Calculated properties

Q: What does r²SCAN + spin-orbit coupling give for conduction-band electrons in TiHf2S6 [C2/m, #12] (remark: The undoped crystal's own electrons and holes change the coefficient by 10 μV/K or more up to 10¹⁸ per cm³ at 600 K and up to 10¹⁹ at 900 K, and the second set's often at heavier doping and lower temperature too. Those values, of which some even have their sign reversed, hang on the gap, and on giving electrons and holes the same relaxation time. r2SCAN usually makes a gap too narrow. HSE06 gives these bands a gap of 1.28 eV)?
A: The maximum power factor per unit relaxation time (PF/τ) at room temperature is 18 ×10¹⁰ W/(m K² s), the maximum power factor per unit relaxation time (PF/τ) at 600 K is 39 ×10¹⁰ W/(m K² s) and the maximum power factor per unit relaxation time (PF/τ) at 900 K is 52 ×10¹⁰ W/(m K² s).